Computed values

Task: estimate the HSE06 result for the Zn-C pair ($\mathrm{Zn_{Al}}$–$\mathrm{C_{O}}$) in alpha-Al$_2$O$_3$ (charge -1, spin 1, about C1 symmetry, nucleus: O with 3 Al at 1.82 to 1.93 Å and 1 Zn at 1.96 Å, 2.88 Å from the atom with the most spin).
Answer: net p spin on the atom (in its PAW sphere) 0.027 electrons

Q: What does HSE06 give for the Ge-B pair ($\mathrm{Ge_{Si}}$–$\mathrm{B_{Si}}$) in β-Si$_3$N$_4$ (charge 0, spin 1/2, about Cs symmetry, nucleus: N with 1 B at 1.58 Å and 2 Si at 1.73 Å, 2.59 Å from the atom with the most spin, mean of 2 alike)?
A: The net p spin on the atom (in its PAW sphere) is 0.020 electrons.

Q: What does HSE06 give for Mg on Hf's site next to interstitial Cu in monoclinic HfO2 in P21/c (charge 0, spin 1/2, about C1 symmetry, nucleus: O with 1 Cu at 1.90 Å, 2 Hf at 2.08 to 2.16 Å and 1 Mg at 2.27 Å, 1.9 Å from the atom with the most spin)?
A: The net p spin on the atom (in its PAW sphere) is 0.075 electrons.

Task: estimate the HSE06 result for a substitutional Cr impurity at the Al site in AlN (charge +2, spin 1/2, about Cs symmetry, nucleus: N with 1 Cr at 1.79 Å and 3 Al at 1.97 to 2.03 Å, 1.79 Å from the atom with the most spin).
Answer: net p spin on the atom (in its PAW sphere) -0.033 electrons

Task: estimate the HSE06 result for the F-Al pair ($\mathrm{F_{O}}$–$\mathrm{Al_{Zr}}$) in HfZrO$_4$ in Pc, no. 7 (polar orthorhombic phase, Hf and Zr in alternate (001) planes, charge +1, spin 1/2, on the O site with 2 Hf and 1 Zr at a mean 2.11 Å, about C1 symmetry, nucleus: O with 1 Al at 1.89 Å, 1 Hf at 2.30 Å and 1 Zr at 2.60 Å, with the most spin) (remark: a lower, rearranged state exists).
Answer: net p spin on the atom (in its PAW sphere) 0.589 electrons

Task: estimate the HSE06 result for the Li-Fe pair ($\mathrm{Li_{Ga}}$–$\mathrm{Fe_{Ga}}$) in β-Ga$_2$O$_3$ (charge 0, spin 5/2, on the Ga site with 4 O at a mean 1.84 Å and the Ga site with 6 O at a mean 2.00 Å, about C1 symmetry, nucleus: O with 1 Fe at 1.73 Å, 1 Ga at 1.87 Å and 1 Li at 1.96 Å, 1.73 Å from the atom with the most spin).
Answer: net p spin on the atom (in its PAW sphere) 0.096 electrons

Q: What does HSE06 give for the F-Al pair ($\mathrm{F_{N}}$–$\mathrm{Al_{Ga}}$) in GaN (charge +1, spin 1/2, about Cs symmetry, nucleus: N with 4 Ga at 1.91 to 1.97 Å, 3.75 Å from the atom with the most spin, mean of 2 alike) (remark: this charge is never the stable one)?
A: The net p spin on the atom (in its PAW sphere) is 0.014 electrons.